Calculated properties

Compound, Space group, Case, Functional, Remark, Result
gaseous MoFCl3⁻, -, "quartet, anion of: trichlorofluoromolybdenum", r2SCAN-D4//ωB97X-D3(BJ), "the doublet is spin-contaminated, so the true gap may differ much", Eel(doublet) − Eel(quartet) 0.50 eV
β-Ga2O3, C2/m, "N on O's site next to a vacancy of Ga, charge -1, spin 1/2, on the Ga site with 4 O at a mean 1.84 Å and the O site with 3 Ga at a mean 1.87 Å, about C1 symmetry, nucleus: Ga with 3 O at 1.83 to 1.88 Å and 1 N at 1.93 Å, 1.93 Å from the atom with the most spin", r2SCAN on HSE06 geometries, this charge is never the stable one; the isotropic part lacks core polarization; in a test radical the isotropic part was over 25% off the all-electron value, gallium-69 contact hyperfine constant -122 MHz; axial hyperfine coupling constant b of ⁶⁹Ga (with A∥ = a + 2b) 6.17 MHz
orthorhombic Al2 Co1 Y1, Cmcm, "r²SCAN geometry, a < c < b setting", LAK, -, areal ballistic conductance for transport normal to the (001) plane 0.544 ×10¹⁵ S/m²; areal ballistic conductance for transport normal to the (100) plane 0.629 ×10¹⁵ S/m²; areal ballistic conductance for transport normal to the (010) plane 0.390 ×10¹⁵ S/m²; areal ballistic conductance for transport normal to the (110) plane 0.610 ×10¹⁵ S/m²; areal ballistic conductance for transport normal to the (101) plane 0.621 ×10¹⁵ S/m²; areal ballistic conductance for transport normal to the (011) plane 0.526 ×10¹⁵ S/m²
"Mo(110), with half a layer of O in threefold hollows (2×1)", -, "surface Mo atom (bonded to 2 O and 10 Mo, and to O of the adsorbate; 1.1 Å below the adsorbate-free surface's top heavy atom) beside intact adsorbed butanal, coverage 0.89 per nm²", PBEsol ΔSCF on r2SCAN+rVV10 geometries, "its lab check passed, but had no case like this", "Mo 3d5/2 core-level binding energy (CLBE, Fermi-level reference, aligned to one measured peak) 228.35 eV; EB(Mo 3d5/2) − EB(substrate Mo 3d5/2) 0.46 eV"
gas-phase reaction Ti(nPr)4 → TiH(nPr)3 + propene, -, -, transition-state theory on ωB97M-V, not checked against measurements; the saddle lies below the separated products, "log10 of the first-order rate coefficient at the high-pressure limit, in s⁻¹, at 200 °C -0.5; log10 of the first-order rate coefficient at the high-pressure limit, in s⁻¹, at 300 °C 1.8; log10 of the first-order rate coefficient at the high-pressure limit, in s⁻¹, at 400 °C 3.4"
monoclinic Ru2 Y5, C2/c, "r2SCAN-relaxed structure, b < c < a", LAK + Boltzmann transport with a constant mean free path, the same calculation in r2SCAN missed its lab check, "orientation-averaged normal Hall coefficient at 295 K (low field, negative for n-type conduction) -6.46 ×10⁻¹⁰ m³/C"
bare Cu(111), -, "tetrakis(ethylmethylamido)hafnium adsorbed on a full inhibitor layer of pyridine (bound by pyridine → C5H4N* + ½ H2; 4.7 per nm²), 1.48 nm² cell, gas at 10 Pa", transition-state theory on rev-vdW-DF2//r2SCAN+rVV10, not checked against measurements; with estimated vibrations, "lg θeq for molecular adsorption at 250 °C, with no reactions considered -11.3"
bare amorphous InGaZnO4 surface, -, "etch step HF(g) → F (on 1 Ga) + H (on 1 O) (HF splitting its H-F bond, starting over Ga and O), 1.16 nm² supercell", r2SCAN+rVV10, one patch of a glass that a learned potential made, ZPE correction to the adsorption energy before reaction 0.06 eV; ZPVE correction to ΔE_rxn (product relative to separated reactants) 0.10 eV
CH3C(CH2)CH3 on Ru(10-11), -, -, detailed balance with unit sticking on r2SCAN+rVV10//rev-vdW-DF2, the same calculation in rev-vdW-DF2 missed its lab check on binding energies, common logarithm of the desorption rate coefficient k_des in s⁻¹ at 200 °C -2.7; common logarithm of the desorption rate coefficient k_des in s⁻¹ at 300 °C 0.8; common logarithm of the desorption rate coefficient k_des in s⁻¹ at 400 °C 3.2
corundum (Al2O3), -, "point defect Fe_Al, optimal growth conditions for doping, Fe at -0.74 eV and Al at -4.77 eV on a chemical-potential scale where the pure elements are 0", r2SCAN with HSE06 band edges, not checked against measurements, formation energy at the VBM for charge state +2 -2.48 eV; formation energy at the VBM for charge state +1 -1.30 eV; formation energy at the VBM for charge state 0 0.58 eV; formation energy at the VBM for charge state -1 5.16 eV; formation energy at the VBM for charge state -2 12.62 eV; defect formation energy at mid-gap 0.58 eV
Ta4N3, I4/mmm, "dissolved Mo, an ordered alloy, rich limits set by the pure elements or spontaneous vacancies, ignoring other compounds", PBEsol on r2SCAN geometries, not checked against measurements; this route is in doubt, "Ta-rich equilibrium activation enthalpy of interstitial diffusion, with its most stable site as the zero of energy 10.16 eV; N-rich equilibrium activation enthalpy of interstitial diffusion, with its most stable site as the zero of energy 11.16 eV"
methylated a-SiO2 (SiOCH model) with 2.8 Si-CH3 and 1.4 OH per nm², -, "reaction O-H* + Ru(EtCp)(NC4H4) → O-Ru(EtCp)* + pyrrole (Ru(EtCp)(NC4H4) = (ethylcyclopentadienyl)(pyrrolyl)ruthenium), cell footprint 1.45 nm², gas pressure set to 10 Pa", transition-state theory on rev-vdW-DF2//r2SCAN+rVV10, not checked against measurements; one patch of a glass that a learned potential made; the slab may have a lower form, "Ea,des of the gaseous product at 250 °C (Arrhenius) 1.07 eV; log10 of the first-order rate constant for desorption of the gaseous product in s⁻¹ at 250 °C 7.1"
polar orthorhombic HfO2 (space group 29) with cation-site Al at 6.25% and compensating O vacancies on 1.56% of the O sublattice, -, "(111) growth plane, +1% biaxial strain, disorder represented by a single quasi-random Hf30Al2O63 supercell", r2SCAN+rVV10, -, "cell volume normalised by the number of cation sites 33.15 Å3; mean anion polar displacement (fluorite reference) 0.235 Å; average in-plane stress (positive = tensile, negative = compressive) 2.7 GPa"
amorphous indium gallium zinc oxide with an atomic ratio of In:Ga:Zn = 2:1:3, -, "Ga atom (bonded to 4 O; 3.40 Å from the defect) at interstitial H (charge -1; as H on metal; nearest metals Ga at 1.7 Å, Zn at 2.0 Å, Zn at 2.4 Å, Zn at 2.8 Å and Zn at 3.2 Å)", HSE06 on r2SCAN geometries, such values missed their lab check; a learned potential made the glass; usually not the lowest form at this charge, ⁷¹Ga quadrupolar coupling constant C_Q -16.2 MHz
Ge–O bond scission by HCl in water for GeH(GeH3)2–OH (a cluster model of Ge), -, "with 3 extra water molecules treated explicitly, 1 mol L⁻¹ preassembled etchant, via an associative pathway", ωB97M-V/C-PCM//B3LYP-D4, "this method missed its lab check; no saddle was found, so a constrained structure stands in for it", "ΔG of TS2 vs. separated reactants (Ge–O cleavage, 25 °C) -4.7 kJ/mol"
gaseous Fe(CO)3(NMe3), -, name: tricarbonyl(trimethylamine)iron, binary-encounter-Bethe (BEB) theory on Hartree-Fock orbitals with an ωB97M-V threshold, not checked against measurements; Hartree-Fock's electronic state may differ from DFT's, electron-impact TICS at 50 eV 17.9 Å²; electron-impact TICS at 70 eV 20.0 Å²; electron-impact TICS at 100 eV 20.4 Å²; electron-impact TICS at 200 eV 17.4 Å²; electron-impact TICS at 500 eV 10.9 Å²; electron-impact TICS at 1000 eV 6.76 Å²
NiSi, Pnma, "free-standing 1.28 nm thick (100) film, 20 atomic layers, both faces Si-terminated and cut 0.87 Å above the next Ni layer", RPBE on rescaled r2SCAN geometries, -, density of states at the Fermi level 0.477 states/(eV atom)
single Rh adatom on a 2-ML pseudomorphic Cu film on Rh(111), -, -, r2SCAN+rVV10, not checked against measurements; the program warned about an electronic state; the slab's magnetism may be an artefact; the added element's arrangement is assumed, adatom migration barrier for hopping in the most favourable direction 0.118 eV; energy barrier for the exchange mechanism with a surface atom 0.255 eV
cubic Mo3 Si1, Pm-3n, "point defect O_i, alternative low-energy configuration, O coordinated to 1 Si and 3 Mo, 1.25 Å from the closest Si site of the defect-free lattice", RPBE on rescaled r2SCAN geometries, not checked against measurements, "relative energy E_rel with respect to the site most favoured by r2SCAN (O with 1 Si and 3 Mo neighbours, no zero-point correction) 0.15 eV"
one Rh atom on free-standing graphene with a trivacancy, -, -, rev-vdW-DF2 on r2SCAN+rVV10 geometries, the same calculation in r2SCAN+rVV10 missed its lab check, "binding energy at the global-minimum site with respect to the free atom, positive if bound 7.69 eV; energy of the lowest-energy site referenced to the adatom on the pristine sheet -5.92 eV"
gaseous CF3I, -, -, PBE0-D3(BJ), -, "C-L bond length (L bound through F) 1.324 Å; C-L bond length (L bound through I) 2.147 Å; q(C) of the central atom, IAO 0.75 e; net Bader charge on the C center 1.81 e"
aqueous cleavage of the Si-O bond of Si(CH(CH3)2)(OH)2-OSiH3 (a cluster model of a low-k film or a silane's monolayer) by acid hydrolysis with H3O⁺, -, "plus 3 explicit H2O, etchant conc. 1 M, proceeding associatively", PBE0-D3(BJ)/SMD//B3LYP-D4, "this method missed its lab check; probably too high, as the hydronium must stay beside the bond", "reactant-complex free energy at 25 °C, referenced to the free reactants 25.7 kJ/mol; free energy of the adduct intermediate relative to the isolated reactants at 25 °C 96.5 kJ/mol; ΔG(separated reactants → product complex) at 25 °C 40.3 kJ/mol"
wurtzite Al0.75Sc0.25N with Mg on 4.17% of the cation sites and Zr on 4.17% of the cation sites, -, "stress-free, one quasi-random Al32Sc12Zr2Mg2N48 cell", r2SCAN+rVV10, -, mean Born effective charge of magnesium at right angles to the c axis 1.86 e; mean c-axis Born effective charge of Mg 1.93 e; mean Born effective charge of nitrogen at right angles to the c axis -2.74 e; mean c-axis Born effective charge of N -2.91 e
amorphous In-Ga-Zn oxide (In:Ga:Zn = 1:1:4), -, "Zn atom (bonded to 4 O; 3.58 Å from the defect) at an O vacancy (charge 0; the missing O was bonded to 1 In, 1 Ga and 1 Zn; nearest metals Ga at 1.4 Å, In at 1.8 Å, Zn at 2.5 Å, In at 3.5 Å and In at 3.5 Å)", r²SCAN, not checked against measurements; a learned potential made the glass; with the core hole its sign may differ, "initial-state Zn 1s core-level binding energy shift relative to the Zn average in the defect-free film 0.51 eV; ΔEB(Zn 1s, initial state) with respect to the same site in the defect-free cell 0.04 eV"
isolated neutral Ne–Ge atom pair, -, "lowest-lying state found, classical elastic scattering, repulsive part of the interaction, vs. relative kinetic energy", scalar-relativistic Hartree-Fock, not checked against measurements, σm at 100 eV 2.72 Å²; σm at 300 eV 1.63 Å²; σm at 1000 eV 0.769 Å²; σm at 3000 eV 0.348 Å²
freestanding rutile-type TiO2 (P42/mnm) nanosheet with (101) faces and a thickness of 6 cation layers, -, "2×1 cell, with 2 × (O replaced by 2 F) on each face per 50 Å² cell", one-shot HSE06 on r2SCAN+rVV10 orbitals and geometries, not checked against measurements; these methods wrongly put other TiO2 phases below rutile, energy relative to the bulk rutile (P42/mnm) phase and free HF and H2O at 0 K -26.0 meV per cation
V_Ga decorated with H near the a-SiO2/a-InGaZnO4 interface, -, 2.6 Å from interface 1 on the amorphous InGaZnO4 side, r²SCAN, one site in one model; includes a wider rearrangement of the stack; not checked against measurements, "ΔE_pass relative to H2 molecules, EF at mid-gap of a-InGaZnO4 (negative = exothermic) -2.41 eV"
first intermediate in the aqueous cleavage of the Si-Si bond of Si(OH)2F-SiH3 (a cluster model of silicon) by F⁻, -, "3 further explicit waters, etchant at 1 mol/L, associative path; at this point: adduct", B3LYP-D4/C-PCM, -, Si–Si distance to the leaving group 2.350 Å
CH3CH2CH2CH2 adsorbed on Al-terminated RuAl(100), -, -, r2SCAN+rVV10//rev-vdW-DF2, the same calculation in rev-vdW-DF2 missed its lab check, "formation energy (reference species: CH4(g), H2(g)) 2.26 eV"
gas-phase reaction IrCp(CO)(CNMe) → IrCp(CNMe) + CO, -, CNMe: methyl isocyanide, a collision-limit estimate on r2SCAN-D4//PBE0-D3(BJ), not checked against measurements; a ground state's spin is unsure, log10 of an upper bound on the high-pressure rate constant in s⁻¹ at 200 °C -14.6; log10 of an upper bound on the high-pressure rate constant in s⁻¹ at 300 °C -8.8; log10 of an upper bound on the high-pressure rate constant in s⁻¹ at 400 °C -4.6
wurtzite GaN with Er on 16.7% of the cation sites, -, "stress-free, one quasi-random Ga40Er8N48 cell", r2SCAN+rVV10, not checked against measurements, kt² 5.2 %
gas-phase DEA reaction GeCl2I2 + e⁻ → GeClI2⁻ + Cl, -, -, B2GP-PLYP-D3(BJ)//ωB97X-D3(BJ), not checked against measurements, thermochemical threshold at 0 K -0.18 eV